Simulation summary

Compound & System & Method & Remark & Result \\
\hline
Si(OH)₃-OSi(OH)₃ + NH₄⁺/F⁻ (aqueous Si–O cleavage, SiO₂ cluster model) & associative reaction path, 1 M etchant as a preformed complex, 3 added explicit waters & LC-ωPBE-D3(BJ)/SMD//B3LYP-D4 & this method missed its lab check & Gibbs energy of the reactant complex relative to the separated reactants (25 °C) 1.6 kJ/mol; Gibbs energy of the first transition state relative to the separated reactants (Si-F forms, 25 °C) 32.7 kJ/mol; Gibbs energy of the intermediate relative to the separated reactants (adduct, 25 °C) 15.1 kJ/mol; Gibbs energy of the second transition state relative to the separated reactants (Si-O breaks, 25 °C) 55.4 kJ/mol; Gibbs energy of the product complex relative to the separated reactants (25 °C) 27.9 kJ/mol \\
rupture of the Ge–H bond of the Ge model cluster GeH(GeH₃)₂–H by HF(aq) & reactants plus 4 explicit H2O, etchant conc. 1 M, direct non-adduct route & PBE0-D3(BJ)/SMD//B3LYP-D4 & this method missed its lab check & Gibbs energy of the reactant complex relative to the separated reactants (25 °C) 24.7 kJ/mol; Gibbs energy of the transition state relative to the separated reactants (Ge-F forms, Ge-H breaks and 5 H transfers, 25 °C) 138.7 kJ/mol; Gibbs energy of the product complex relative to the separated reactants (25 °C) 34.4 kJ/mol \\
Si–O bond cleavage in the low-k organosilicate cluster model Si(CH₃)(OH)₂–OSiH₃ by two HF molecules in aqueous solution & associative reaction path, 1 M etchant as a preformed complex, 3 added explicit waters & r2SCAN-D4/SMD//B3LYP-D4 & this method missed its lab check & Gibbs energy of the reactant complex relative to the separated reactants (25 °C) 17.8 kJ/mol; Gibbs energy of the first transition state relative to the separated reactants (Si-F forms, 25 °C) 66.6 kJ/mol; Gibbs energy of the first intermediate relative to the separated reactants (adduct, 25 °C) 48.2 kJ/mol; Gibbs energy of the second transition state relative to the separated reactants (3 H transfers, 25 °C) 49.5 kJ/mol; Gibbs energy of the second intermediate relative to the separated reactants (adduct, 25 °C) 45.0 kJ/mol; Gibbs energy of the product complex relative to the separated reactants (25 °C) 8.4 kJ/mol \\
aqueous scission of the aluminum–oxygen bond in AlF₂(H₂O)-OAl(OH)₂(H₂O) (a molecular model for Al₂O₃) by HF in the presence of H₃O⁺ & reactants plus 3 explicit H2O, preformed etchant complex conc. 1 M, incoming group attaches to the metal first & ωB97M-V/C-PCM//B3LYP-D4 & this method missed its lab check; includes the metal's uptake of water; the metal may hold too few waters; forms with a further bridge, which can be much lower, were left out & Gibbs energy of the reactant complex relative to the separated reactants (25 °C) -49.8 kJ/mol; Gibbs energy of the first transition state relative to the separated reactants (Al-F forms, 25 °C) -1.7 kJ/mol; Gibbs energy of the intermediate relative to the separated reactants (with the bond whole and a new group other than water on the metal, 25 °C) -79.0 kJ/mol; Gibbs energy of the second transition state relative to the separated reactants (Al-O breaks, 25 °C) -40.7 kJ/mol; Gibbs energy of the product complex relative to the separated reactants (25 °C) -47.1 kJ/mol \\
aqueous cleavage of the Si-O bond of Si(C2H5)(OH)2-OSiH3 (a cluster model of a low-k film or a silane's monolayer) by OH⁻ & 3 extra explicit H2O, [etchant] = 1 M, associative pathway & r2SCAN-D4/SMD//B3LYP-D4 & this method missed its lab check & Gibbs energy of the reactant complex relative to the separated reactants (25 °C) -18.8 kJ/mol; Gibbs energy of the first transition state relative to the separated reactants (Si-O forms, 25 °C) 48.7 kJ/mol; Gibbs energy of the intermediate relative to the separated reactants (adduct, 25 °C) 34.1 kJ/mol; Gibbs energy of the second transition state relative to the separated reactants (Si-O breaks, 25 °C) 39.8 kJ/mol; Gibbs energy of the product complex relative to the separated reactants (25 °C) -17.9 kJ/mol \\
the aqueous oxidation of the Ge-Ge bond of GeH(GeH3)2-GeH3 (a cluster model of germanium) by H2O2 & 3 further explicit waters, etchant at 1 mol/L, one-step oxidation & r2SCAN-D4/SMD//B3LYP-D4 & this method missed its lab check & Gibbs energy of the reactant complex relative to the separated reactants (25 °C) 26.0 kJ/mol; Gibbs energy of the transition state relative to the separated reactants (2 Ge-O bonds form, Ge-Ge breaks, O-O breaks and 4 H transfers, 25 °C) 109.0 kJ/mol; Gibbs energy of the product complex relative to the separated reactants (25 °C) -316.7 kJ/mol \\
bond-breaking attack of HF with H₃O⁺ on the Si–Si bond of the Si model cluster Si(SiH₃)F₂-SiH₃ in water & associative reaction path, 1 M etchant as a preformed complex, 3 added explicit waters & DLPNO-CCSD(T)/CBS//B3LYP-D4 plus ωB97M-V/SMD solvation & this method missed its lab check & Gibbs energy of the reactant complex relative to the separated reactants (25 °C) 33.4 kJ/mol; Gibbs energy of the first transition state relative to the separated reactants (Si-F forms and H transfer, 25 °C) 52.9 kJ/mol; Gibbs energy of the intermediate relative to the separated reactants (adduct, 25 °C) 50.8 kJ/mol; Gibbs energy of the second transition state relative to the separated reactants (Si-Si breaks and H transfer, 25 °C) 119.3 kJ/mol; Gibbs energy of the product complex relative to the separated reactants (25 °C) -98.8 kJ/mol \\
aqueous cleavage of the Si-O bond of Si(OH)-O at a bridgehead of the cage Si(OSiH2O)3SiH (a cluster model of SiO2) by H3PO4 & 3 extra explicit H2O, [etchant] = 1 M, associative pathway & PBE0-D3(BJ)/SMD//B3LYP-D4 & this method missed its lab check & Gibbs energy of the reactant complex relative to the separated reactants (25 °C) 15.3 kJ/mol; Gibbs energy of the first transition state relative to the separated reactants (Si-O forms, 25 °C) 61.9 kJ/mol; Gibbs energy of the intermediate relative to the separated reactants (adduct, 25 °C) 52.1 kJ/mol; Gibbs energy of the second transition state relative to the separated reactants (Si-O breaks and H transfer, 25 °C) 70.2 kJ/mol; Gibbs energy of the product complex relative to the separated reactants (25 °C) 12.2 kJ/mol \\
the aqueous cleavage of the Si-N bond of SiH(NH2)2-NHSiH3 (a cluster model of hydrogen-rich nitride or polysilazane) by HF & 3 further explicit waters, etchant at 1 mol/L, associative path & LC-ωPBE-D3(BJ)/SMD//B3LYP-D4 & this method missed its lab check & Gibbs energy of the reactant complex relative to the separated reactants (25 °C) 3.6 kJ/mol; Gibbs energy of the first transition state relative to the separated reactants (Si-F forms, 25 °C) 12.2 kJ/mol; Gibbs energy of the first intermediate relative to the separated reactants (adduct, 25 °C) -49.6 kJ/mol; Gibbs energy of the second intermediate relative to the separated reactants (adduct, 25 °C) -4.7 kJ/mol; Gibbs energy of the third transition state relative to the separated reactants (Si-O forms and H transfer, 25 °C) 12.4 kJ/mol; Gibbs energy of the third intermediate relative to the separated reactants (adduct, 25 °C) -67.1 kJ/mol \\
oxidation of the Si–C bond in Si(OH)₃-CH₃ (a cluster model of a low-k organosilicate dielectric) by aqueous H₂O₂ & stepwise oxidative pathway, 1 M etchant, 3 added explicit waters & r2SCAN-D4/SMD//B3LYP-D4 & this method missed its lab check & Gibbs energy of the reactant complex relative to the separated reactants (25 °C) 12.2 kJ/mol; Gibbs energy of the intermediate relative to the separated reactants (adduct, 25 °C) 89.4 kJ/mol; Gibbs energy of the second transition state relative to the separated reactants (C-O forms, Si-C breaks and O-O breaks, 25 °C) 118.5 kJ/mol; Gibbs energy of the product complex relative to the separated reactants (25 °C) -320.5 kJ/mol \\
aqueous cleavage of the Si-H bond of Si(BH3⁻)(SiH3)(OH)-H (a cluster model of silicon with boron) by F⁻ & 3 extra explicit H2O, [etchant] = 1 M, associative pathway & r2SCAN-D4/SMD//B3LYP-D4 & this method missed its lab check; continuum solvation is poor at so high a charge & Gibbs energy of the reactant complex relative to the separated reactants (25 °C) 19.7 kJ/mol; Gibbs energy of the first transition state relative to the separated reactants (Si-F forms, 25 °C) 103.3 kJ/mol; Gibbs energy of the intermediate relative to the separated reactants (adduct, 25 °C) 87.7 kJ/mol; Gibbs energy of the second transition state relative to the separated reactants (Si-H breaks and 2 H transfers, 25 °C) 93.8 kJ/mol; Gibbs energy of the product complex relative to the separated reactants (25 °C) -36.5 kJ/mol \\
aqueous cleavage of the Si-O bond of Si(CH2SiH3)(OH)2-OSiH3 (a cluster model of a low-k film or a silane's monolayer) by OH⁻ & 3 extra explicit H2O, [etchant] = 1 M, associative pathway & ωB97M-V/C-PCM//B3LYP-D4 & this method missed its lab check & Gibbs energy of the reactant complex relative to the separated reactants (25 °C) -17.7 kJ/mol; Gibbs energy of the first transition state relative to the separated reactants (Si-O forms, 25 °C) 39.3 kJ/mol; Gibbs energy of the intermediate relative to the separated reactants (adduct, 25 °C) 16.8 kJ/mol; Gibbs energy of the second transition state relative to the separated reactants (Si-O breaks, 25 °C) 32.5 kJ/mol; Gibbs energy of the product complex relative to the separated reactants (25 °C) -18.2 kJ/mol \\
the aqueous cleavage of the Si-O bond of Si(CH3)3-OSi(CH3)3 by acid hydrolysis with H3O⁺ & 3 further explicit waters, etchant at 1 mol/L, direct path with no adduct & r2SCAN-D4/SMD//B3LYP-D4 & this method missed its lab check; probably too high, as the hydronium must stay beside the bond & Gibbs energy of the reactant complex relative to the separated reactants (25 °C) 25.7 kJ/mol; Gibbs energy of the product complex relative to the separated reactants (25 °C) 41.0 kJ/mol \\
acid hydrolysis of the Si–O bond in the SiO₂ cluster model Si(OH)₃-OSiF₃ by aqueous H₃O⁺ & 3 extra explicit H2O, [etchant] = 1 M, associative pathway & LC-ωPBE-D3(BJ)/SMD//B3LYP-D4 & this method missed its lab check; probably too high, as the hydronium must stay beside the bond & Gibbs energy of the reactant complex relative to the separated reactants (25 °C) 32.0 kJ/mol; Gibbs energy of the first transition state relative to the separated reactants (Si-O forms, 25 °C) 69.3 kJ/mol; Gibbs energy of the intermediate relative to the separated reactants (adduct, 25 °C) 66.5 kJ/mol; Gibbs energy of the second transition state relative to the separated reactants (Si-O breaks and H transfer, 25 °C) 79.7 kJ/mol; Gibbs energy of the product complex relative to the separated reactants (25 °C) 51.1 kJ/mol \\
silicon–oxygen bond rupture in a cluster model of P2O5–SiO2 glass, Si(OH)₃-OPO(OH)₂, on reaction with the OH⁻ anion in aqueous media & 3 extra explicit H2O, [etchant] = 1 M, associative pathway & ωB97M-V/C-PCM//B3LYP-D4 & this method missed its lab check & Gibbs energy of the reactant complex relative to the separated reactants (25 °C) -97.8 kJ/mol; Gibbs energy of the first transition state relative to the separated reactants (Si-O forms and H transfer, 25 °C) -52.7 kJ/mol; Gibbs energy of the intermediate relative to the separated reactants (adduct, 25 °C) -60.9 kJ/mol; Gibbs energy of the second transition state relative to the separated reactants (Si-O breaks, 25 °C) -58.8 kJ/mol; Gibbs energy of the product complex relative to the separated reactants (25 °C) -87.2 kJ/mol \\
SiH₂(GeH₃)–GeH₃ + H2O (aqueous Si–Ge cleavage assisted by HF, SiGe cluster model) & reactants plus 3 explicit H2O, etchant conc. 1 M, direct non-adduct route & ωB97M-V/SMD//B3LYP-D4 & this method missed its lab check & Gibbs energy of the reactant complex relative to the separated reactants (25 °C) 26.9 kJ/mol; Gibbs energy of the first transition state relative to the separated reactants (Si-O forms, Si-Ge breaks and H transfer, 25 °C) 124.2 kJ/mol; Gibbs energy of the intermediate relative to the separated reactants (with the bond broken and a new group on the center, 25 °C) 118.0 kJ/mol; Gibbs energy of the second transition state relative to the separated reactants (4 H transfers, 25 °C) 118.3 kJ/mol; Gibbs energy of the product complex relative to the separated reactants (25 °C) -22.4 kJ/mol \\